Simulation summary

Calculations on LaPtGaSi (space group No. 63) with DFT-r2SCAN yield an interband ε2 at 3 eV of 10 and an interband ε2 at 5 eV of 8.5.

Calculations on La₂Rh₃Cu (space group No. 166) with DFT-r2SCAN yield an interband ε2 at 3 eV of 19 and an interband ε2 at 5 eV of 9.2.

Calculations on Na₄Y₃BiS₈ (space group No. 166) with DFT-HSE06 yield a calculated band-gap energy (incl. SOC) of 2.81 eV.

With DFT-r2SCAN, we obtain for Mg₃Ir₂Al (space group No. 227) an absorption cross section per unit volume of a small sphere in water from 400 to 700 nm of 15 μm²/μm³ and an absorption cross section per unit volume of a small sphere in water from 700 to 1350 nm of 5.0 μm²/μm³.

Calculations on NpCl5 (space group I4/m) with r2SCAN+rVV10 yield an average volume per atom of 28.9 Å³ per atom.

With DFT-r2SCAN, we obtain for La4HfN5 (space group I4) a shortest Hf–N bond length of 2.04 angstrom and a shortest La–N bond length of 2.50 angstrom.

With DFT-r2SCAN, we obtain for Ti₂TaMn₂ (space group No. 63) a DOS(EF) of 0.54 per eV per atom.

Calculations on AgCuRuO₄ (space group No. 74) with DFT-r2SCAN yield a compression modulus of 130 GPa.

With DFT-r2SCAN, we obtain for cubic lanthanum(III) hydride a r²SCAN bandgap excluding SOC of 0.15 eV. Measurements on it find an optical gap of 1.87 eV.

Calculations on Ti₄CoNi (space group No. 123) with DFT-r2SCAN yield a Drude plasma frequency of 4.14 eV, a root-mean-square Fermi velocity of 3.63 ×10⁵ m/s, an interconnect figure of merit ρλ of 10.9 ×10⁻¹⁶ Ω m², a minimum unscreened plasma frequency of 3.37 eV, a plasma frequency along the direction where it is highest of 4.48 eV and a ρ0λ along the best axis of 9.36 ×10⁻¹⁶ Ω m².

With DFT-HSE06, we obtain for CaCoN (space group No. 123) a calculated Eg of 0.76 eV.

With DFT-r2SCAN, we obtain for Ti₇Sn₃O₂₀ (space group No. 65) a me* of 1.20 mₑ.

Calculations on Y₄FeGa₁₂ (space group No. 229) with DFT-r2SCAN yield a DOS(EF) of 0.26 per eV per atom.

With r2SCAN+U, we obtain for Co₃O₃(PO₄) (space group No. 160) a distance to the convex hull of 69 meV/atom and a volumetric mass density of 4.34 g/cm³.

With r2SCAN shifted to the HSE06 gap, we obtain for lanthanum tetraphosphate (space group No. 20) a refractive index na at 589 nm of 1.58, a nb(589 nm) of 1.60 and a RI at 589 nm (along c) of 1.61.

Calculations on C₂H₁₂GaN₂O₁₁P₃ (space group No. 9) with r2SCAN+rVV10 yield an occupation n_2p per O atom of 5.0 and a VBM-referenced center of mass of the occupied O 2p partial DOS of -2.91 eV.

With r2SCAN+rVV10, we obtain for HgCdI₂ (space group No. 160) a distance to the convex hull of 87 meV/atom, an energy of cohesion of 1.69 eV/atom, a volumetric mass density of 6.47 g/cm³ and a ΔHf (incl. SOC) of -0.414 eV/atom.

Calculations on LiInUSe₃ (space group No. 11) with r2SCAN+rVV10 yield an average volume per atom of 27.5 Å³ per atom.

With DFT-r2SCAN, we obtain for Cs₆Au₅Br (space group No. 12) a Bader partial charge averaged over Cs sites of 0.80 e, a Bader partial charge averaged over Au sites of -0.79 e and a Bader partial charge averaged over Br sites of -0.84 e.

With DFT-r2SCAN, we obtain for Fr4Pa3O10 (space group I4/mmm) a shortest Pa–O bond length of 1.99 angstrom and a shortest Fr–O bond length of 3.16 angstrom.

Calculations on Ta₂VB₄ (space group No. 71) with DFT-r2SCAN yield a shear elastic modulus of 221 GPa, a Young's modulus (Y) of 530 GPa, a Poisson coefficient of 0.20, a volumetric mass density of 11 g/cm³, an incompressibility K of 294 GPa and a universal anisotropy index A^U of 0.08.

With DFT-r2SCAN, we obtain for Ba2PdAg3Sn4 (space group P-4m2) a Vzz at the Ba nucleus of 1.09 ×10²¹ V/m², an electric field gradient asymmetry η at the barium nucleus of 0.58, a Ba quadrupolar coupling constant CQ (absolute value) of 6.24 MHz, a highest Ba NQR frequency of 3.29 MHz, a Vzz at the Pd nucleus of 2.75 ×10²¹ V/m² and an electric field gradient asymmetry η at the palladium nucleus of 0.00.

With DFT-r2SCAN, we obtain for CaCuAu (space group P-6m2) a Vzz at the Ca nucleus of -1.01 ×10²¹ V/m², an electric field gradient asymmetry η at the calcium nucleus of 0.00, a Ca quadrupolar coupling constant CQ (absolute value) of 0.996 MHz, a highest Ca NQR frequency of 0.213 MHz, a Vzz at the Cu nucleus of 5.00 ×10²¹ V/m² and an electric field gradient asymmetry η at the copper nucleus of 0.00.

Calculations on CsRbAuAs (space group No. 40) with r2SCAN+rVV10 yield a calculated Eg of 1.26 eV.